| crystal | space group | case | method | result |
|---|---|---|---|---|
| CaMnN2 | P6_3/mmc, #194 | spins alternating (10-10) planes | DFT (PBE) | magnetic moment 0.00 Bohr magnetons per atom |
| Fe2CTe | Pmc21 | - | PET-OMat-S (machine-learned potential) | E_form 0.44 eV atom⁻¹ |
| ordered Ge0.7Si0.3 | R3m, #160 | +1.6% biaxial strain in the (10-10) plane | HSEsol | computed smallest direct gap 0.840 eV |
| TiSi5N8 | F-43m, #216 | - | GFN1-xTB (tight binding) | frequency of the lowest Γ-point optical mode (negative values denote imaginary frequencies) 225.8 cm-1 |